Simulation summary

We ran HSE06 on Eu2MgWO6 (I4/m) and found that its computed band gap is 1.33 eV.
We ran r²SCAN on KCoZrS3 (Cmcm) and found that its electron mass (along a) is 0.39 m_e, its electron mass (along b) is 8.0 m_e and its electron mass (along c) is 17 m_e.